Q: What does GLLB-SC give for Ga3PAs2 in Cc (+2.25% biaxial strain in the (010) plane)?
A: The effective mass of electrons is 0.06 m_e.

Q: What does DFT (r2SCAN) give for VTaO₅ in P2₁/m (-1.5% biaxial strain parallel to (010)) (remark: doubtful)?
A: The effective mass of electrons is 3.69 m_e.